Formula, Space group, Theory, Result
elpasolite K2LiAlH6, -, HSE06 hybrid DFT, calculated energy band gap 3.51 eV
monoclinic CuPdTe3, "P21/m, #11", r2SCAN+rVV10, V/N 24.1 A^3/atom
monoclinic CuNbO4, "P21/m, #11", r2SCAN meta-GGA, V/N 11.9 A^3/atom
orthorhombic InPaO4, "P21212, #18", HSE06 hybrid DFT, "calculated smallest direct band-gap energy Eg,dir 4.63 eV"